Computed values

With r2SCAN meta-GGA, we obtain for Cs2NaCuH6 (I4/mmm, no. 139) a total magnetic moment per atom of 0.00 μB/atom.